LaPtGe3 (100) (space group P2/m, no. 10), 12.7 Å thick layer by PET-MAD-S 1.6 (machine-learned potential) -> E_surf 1.05 J/m^2